| Formula | Symmetry | System | Functional | Remark | Result |
|---|---|---|---|---|---|
| Mg2Co3Ga | R-3m | - | TM | - | mean density of states in a window of roughly ±0.4 eV centred on E_F 0.598 states/eV per atom; spin polarisation near the Fermi level -37.30 %; maximum atom-resolved spin moment 1.432 μ_B |
| tetragonal WMoGeSi3 | P4mm | - | SCAN | - | mean density of states in a window of roughly ±0.4 eV centred on E_F 0.114 states/eV per atom |
| hexagonal Ti5Si3O | P6_3/mcm | - | OFR2 | - | mean density of states in a window of roughly ±0.4 eV centred on E_F 0.533 states/eV per atom |
| monoclinic Nb3B4 | C2/m | - | DFT-r2SCAN | - | mean density of states in a window of roughly ±0.4 eV centred on E_F 0.287 states/eV per atom |
| hexagonal Sr5InGa5 | P-6m2 | - | optB88-vdW | - | mean density of states in a window of roughly ±0.4 eV centred on E_F 0.556 states/eV per atom |
| HfZrAsP | P-3m1 | Y substituting for Hf, 1 in 8 | r2SCAN+SOC | - | mean density of states in a window of roughly ±0.4 eV centred on E_F 0.281 states/eV per atom |
| rhombohedral ZrTaC2 | R-3m | - | r2SCAN+SOC | - | mean density of states in a window of roughly ±0.4 eV centred on E_F 0.246 states/eV per atom |
| trigonal WSi4C5 | P3m1 | substitutional Ga impurity at the Si site (Ga_Si) (site 2 of 4), 1 in 16 | DFT-r2SCAN | - | mean density of states in a window of roughly ±0.4 eV centred on E_F 0.187 states/eV per atom |
| Fe3Co4NiB4 | Cmm2 | - | DFT-PBEsol | - | mean density of states in a window of roughly ±0.4 eV centred on E_F 0.893 states/eV per atom; spin polarisation near the Fermi level -34.18 %; maximum atom-resolved spin moment 1.860 μ_B |
| orthorhombic MgAg2TeSe4 | Imma | - | DFT-HSE06 | - | mean density of states in a window of roughly ±0.4 eV centred on E_F 0.159 states/eV per atom |
| orthorhombic TaNbPt4Al10 | Cmmm | - | BLYP | - | mean density of states in a window of roughly ±0.4 eV centred on E_F 0.410 states/eV per atom |
| monoclinic La4PtSeS2 | P2/m | - | AM05 | - | mean density of states in a window of roughly ±0.4 eV centred on E_F 0.675 states/eV per atom |
| UCuAs2 | P4/nmm | Ag substituting for Cu, 1 in 8 | DFT-HSE06 | - | mean density of states in a window of roughly ±0.4 eV centred on E_F 0.321 states/eV per atom; spin polarisation near the Fermi level 48.65 %; net spin magnetization integrated over the cell 18.18 μ_B; maximum atom-resolved spin moment 2.150 μ_B |
| Ba2WInO6 | Fm-3m | - | DFT (LDA) | - | mean density of states in a window of roughly ±0.4 eV centred on E_F 0.578 states/eV per atom |
| tetragonal La9AlSn2 | P4/mmm | substitutional As impurity at the Sn site (As_Sn), 1 in 4 | DFT-HSE06 | - | mean density of states in a window of roughly ±0.4 eV centred on E_F 0.977 states/eV per atom |
| hexagonal MgRh6Si4 | P-6m2 | neutral Si vacancy (V_Si) (9-fold site), 33-atom cell | DFT-HSE06 | - | mean density of states in a window of roughly ±0.4 eV centred on E_F 0.375 states/eV per atom |
| hexagonal Zr3IrNi2Zn3 | P-62m | substitutional Co impurity at the Ni site (Co_Ni), 1 in 6 | DFT-PBEsol | - | mean density of states in a window of roughly ±0.4 eV centred on E_F 0.717 states/eV per atom |
| rhombohedral BaHf4S8 | R-3m | substitutional N impurity at the S site (N_S) (site 2 of 2), 1 in 16 | DFT-HSE06 | - | mean density of states in a window of roughly ±0.4 eV centred on E_F 0.254 states/eV per atom |
| tetragonal La8Ge5As | I-4 | neutral antisite As on the Ge sublattice (As_Ge) (site 1 of 2), 28-atom cell | DFT-PBEsol | - | mean density of states in a window of roughly ±0.4 eV centred on E_F 0.684 states/eV per atom |
| hexagonal Zr6CoSn2 | P-62m | substitutional Na impurity at the Zr site (Na_Zr) (13-fold site), 1 in 18 | r2SCAN+SOC | - | mean density of states in a window of roughly ±0.4 eV centred on E_F 0.914 states/eV per atom |
| rhombohedral Ni6ZnAl8 | R-3 | neutral antisite Ni on the Al sublattice (Ni_Al) (6-fold site), 60-atom cell | DFT-HSE06 | - | mean density of states in a window of roughly ±0.4 eV centred on E_F 0.286 states/eV per atom |
| Fe3Ni5 | Cmmm | - | DFT-PBEsol | - | mean density of states in a window of roughly ±0.4 eV centred on E_F 0.862 states/eV per atom; spin polarisation near the Fermi level -49.53 %; maximum atom-resolved spin moment 2.749 μ_B |
| trigonal Hf4ZrS8Te2 | P3m1 | neutral antisite Zr on the Hf sublattice (Zr_Hf) (site 4 of 4), 45-atom cell | DFT-r2SCAN | doubtful | mean density of states in a window of roughly ±0.4 eV centred on E_F 0.210 states/eV per atom |
| monoclinic TiAu4 | C2/m | substitutional Ge impurity at the Au site (Ge_Au), 1 in 24 | DFT-PBEsol | - | mean density of states in a window of roughly ±0.4 eV centred on E_F 0.654 states/eV per atom |
| monoclinic Sn3GeSi12 | Cm | substitutional Ga impurity at the Sn site (Ga_Sn) (next to 3 Si and 1 Sn), 1 in 9 | r2SCAN+SOC | doubtful: the average over energy may be far from the value at the Fermi level itself, and can even change the other way | mean density of states in a window of roughly ±0.4 eV centred on E_F 0.057 states/eV per atom |
| tetragonal YZr2N3 | I4/mmm | substitutional O impurity at the N site (O_N) (next to 1 Y and 5 Zr), 1 in 15 | DFT-r2SCAN | - | mean density of states in a window of roughly ±0.4 eV centred on E_F 0.256 states/eV per atom |
| monoclinic LaYCo2 | C2 | substitutional Zn impurity at the Co site (Zn_Co) (site 1 of 2), 1 in 14 | vdW-DF-cx | - | mean density of states in a window of roughly ±0.4 eV centred on E_F 1.217 states/eV per atom |
| HfTi3C2As2 | P3m1 | W substituting for Ti (site 1 of 3), 1 in 12 | DFT-r2SCAN | - | mean density of states in a window of roughly ±0.4 eV centred on E_F 0.480 states/eV per atom |
| tetragonal Co5Pt3Pd2 | P4/mmm | - | DFT-HSE06 | - | mean density of states in a window of roughly ±0.4 eV centred on E_F 0.437 states/eV per atom; spin polarisation near the Fermi level -50.77 %; maximum atom-resolved spin moment 2.394 μ_B |
| Ag2AuSn | P4/mmm | neutral Sn vacancy, 32-atom cell | rev-vdW-DF2 | - | mean density of states in a window of roughly ±0.4 eV centred on E_F 0.317 states/eV per atom |
| orthorhombic HfTiRh6In4 | Amm2 | - | TM | - | mean density of states in a window of roughly ±0.4 eV centred on E_F 0.490 states/eV per atom |
| trigonal Sn5Ge7 | P3 | substitutional Ga impurity at the Sn site (Ga_Sn) (next to 1 Ge and 3 Sn), 1 in 15 | HSE12s | - | mean density of states in a window of roughly ±0.4 eV centred on E_F 0.116 states/eV per atom |